Computed values

HSE06 hybrid DFT run on ordered Hf0.5Zr0.5O2 (space group Pc), (V_O + La_Hf) complex, ordered alloy, ground-state structure in each charge state (remark: not checked against measurements) finished: (0/+) CTL above the VBM = 3.92 eV, rate of change with pressure of ET − EV for the (+1/0) level = 0 meV/GPa, pressure coefficient of EC − ε(+1/0) = 11 meV/GPa
HSE06 ΔSCF on r2SCAN geometries run on amorphous gallium-zinc oxide (5:1 Ga:Zn), Zn atom (neighbours O at 1.91, 1.96, 2.02 and 2.05 Å; nearest metal Ga at 2.72 Å), defect-free, melt-quenched sample 6 (remark: not checked against measurements; a learned potential made the glass) finished: Zn 2p XPS binding energy shift vs. the mean over Zn atoms in the defect-free film = 0.04 eV